* Cs2PuCl6 in Fm-3m: r²SCAN+U absolute local spin moment on Pu including SOC 3.67 μ_B, net spin magnetic moment including spin–orbit interaction 3.85 μB per formula unit
* MnPt₂ in I4₁/amd: r2SCAN meta-GGA absolute local spin moment on Mn including SOC 4.04 μ_B
* Fr₂CoS₂ in Ibam: r²SCAN+rVV10 absolute local spin moment on Co including SOC 2.27 μ_B
* Na₂TlFeO₄ in P2/m: r²SCAN+U absolute local spin moment on Fe including SOC 4.04 μ_B
* Rb₂Ca₂NpO₆ in C2/m: r²SCAN+U absolute local spin moment on Np including SOC 0.98 μ_B, net spin magnetic moment including spin–orbit interaction 0.94 μB per formula unit
* Eu₅Pb₃ in I4/mcm: r2SCAN meta-GGA absolute local spin moment on Eu including SOC 6.89 μ_B
* Ni₂Pd₂Pt in Immm: r2SCAN meta-GGA absolute local spin moment on Ni including SOC 0.99 μ_B, absolute local spin moment on Pd including SOC 0.30 μ_B, absolute local spin moment on Pt including SOC 0.43 μ_B, net spin magnetic moment including spin–orbit interaction 2.82 μB per formula unit
* CoPt₆Al in P4/mmm: r2SCAN meta-GGA absolute local spin moment on Co including SOC 2.41 μ_B, net spin magnetic moment including spin–orbit interaction 3.72 μB per formula unit
* Fe2Co3Pt3 in Pmmm: r2SCAN meta-GGA absolute local spin moment on Fe including SOC 3.28 μ_B, absolute local spin moment on Pt including SOC 0.37 μ_B, net spin magnetic moment including spin–orbit interaction 13.23 μB per formula unit
* V₂Co₃Pt in Cmmm: r2SCAN meta-GGA absolute local spin moment on Co including SOC 1.51 μ_B
* CsZnCmS₃ in Cmcm: r²SCAN+rVV10 Cm spin moment magnitude (with SOC) 6.49 μ_B
* PbPuO₄ in Pbcm: r²SCAN+U absolute local spin moment on Pu including SOC 1.71 μ_B, net spin magnetic moment including spin–orbit interaction 1.88 μB per formula unit
* AgSn4(PO4)6 in P-1: r2SCAN meta-GGA absolute local spin moment on Ag including SOC 0.41 μ_B, net spin magnetic moment including spin–orbit interaction 0.99 μB per formula unit
* FeIr in Cm: r2SCAN meta-GGA absolute local spin moment on Fe including SOC 3.05 μ_B
* Hf2MnCo6 in Fmmm: r2SCAN meta-GGA absolute local spin moment on Hf including SOC 0.31 μ_B, absolute local spin moment on Mn including SOC 2.92 μ_B, net spin magnetic moment including spin–orbit interaction 11.22 μB per formula unit
* K3OsO4(OH)2 in P21/m: r2SCAN meta-GGA absolute local spin moment on Os including SOC 0.34 μ_B, net spin magnetic moment including spin–orbit interaction 0.97 μB per formula unit
* KZnPuO₅ in C2/c: r2SCAN meta-GGA absolute local spin moment on Pu including SOC 1.04 μ_B
* FeCuSn₄ in I4/mcm: r2SCAN meta-GGA absolute local spin moment on Fe including SOC 2.37 μ_B
* TaFe4Rh in F-43m: r2SCAN meta-GGA absolute local spin moment on Ta including SOC 0.57 μ_B, absolute local spin moment on Fe including SOC 2.60 μ_B, absolute local spin moment on Rh including SOC 0.74 μ_B, net spin magnetic moment including spin–orbit interaction 9.91 μB per formula unit
* Sc₄Co₂Au in R3̄m: r2SCAN meta-GGA absolute local spin moment on Co including SOC 1.08 μ_B
* CrTiTaO6 in P42nm: r²SCAN+U absolute local spin moment on Cr including SOC 2.42 μ_B
* HgCr₂Se₃S in Imm2: r2SCAN meta-GGA absolute local spin moment on Cr including SOC 2.87 μ_B, net spin magnetic moment including spin–orbit interaction 5.99 μB per formula unit
* Mg₃Ni₃PtO₈ in R3̄m: r²SCAN+U absolute local spin moment on Ni including SOC 1.70 μ_B
* Mn₂PtO₆ in P321: r²SCAN+U absolute local spin moment on Mn including SOC 2.60 μ_B
* Rb₂Cr₂NpS₆ in C2/m: r2SCAN meta-GGA absolute local spin moment on Cr including SOC 2.81 μ_B, absolute local spin moment on Np including SOC 2.88 μ_B
* PaNbVO6 in P-31c: r²SCAN+U absolute local spin moment on V including SOC 2.02 μ_B
* Mn₂Pt₉Al in P4/mmm: r2SCAN meta-GGA absolute local spin moment on Mn including SOC 4.05 μ_B, net spin magnetic moment including spin–orbit interaction 8.93 μB per formula unit
* Rb₂Pa(PO₄)₂ in P3̄: r2SCAN meta-GGA absolute local spin moment on Pa including SOC 0.76 μ_B, net spin magnetic moment including spin–orbit interaction 0.94 μB per formula unit
* Mg₂CoPt₉ in P4/mmm: r2SCAN meta-GGA absolute local spin moment on Co including SOC 2.32 μ_B
* Na₅MnI₈ in Cmmm: r²SCAN+U+rVV10 absolute local spin moment on Mn including SOC 4.37 μ_B, net spin magnetic moment including spin–orbit interaction 4.09 μB per formula unit
* NpOCl₂ in Immm: r²SCAN+rVV10 absolute local spin moment on Np including SOC 2.32 μ_B
* Fr₃CrH₆ in Fm3̄m: r2SCAN meta-GGA absolute local spin moment on Cr including SOC 2.18 μ_B